Calculated properties

- bare TiN(100) surface versus an amorphous HfO2 surface with 6.7 OH per nm², initial uptake of tetrakis(dimethylamido)hafnium after the inhibitor acetylacetone (enol) (100 Pa; a full layer wherever it stays), p_precursor = 10 Pa: transition-state theory on rev-vdW-DF2//r2SCAN+rVV10 (no better than guessing on published processes) (remark: this method missed its lab check on sticking probabilities; first steps on ideal surfaces, not a film's selectivity; one patch of a glass that a learned potential made; the limits are for a further step that takes 1 s or no time; this approach missed its lab check on selectivity; uptake on HfO2 may be too low; uptake on TiN(100) may be too low) lower-bound estimate of the decadic logarithm of the uptake-rate ratio of TiN(100) to HfO2 at 150 °C -32.8, lower-bound estimate of the decadic logarithm of the uptake-rate ratio of TiN(100) to HfO2 at 250 °C -26.7, upper end of the estimated range of log10 of the TiN(100)-to-HfO2 uptake rate ratio at 150 °C -26.6, upper end of the estimated range of log10 of the TiN(100)-to-HfO2 uptake rate ratio at 250 °C -19.0